Computed values

PBEsol gives Ba2FO3Sc (P4/nmm, #129) ([001] axis strained uniaxially by -0.8%) (remark: without LO-TO splitting) a maximum zone-center phonon frequency (no LO-TO splitting) of 594 1/cm.

r2SCAN gives chalcopyrite silver aluminum telluride a calculated direct band gap of 1.690 eV. In the lab, it shows a band gap of 2.27 eV (chalcopyrite, 300 K).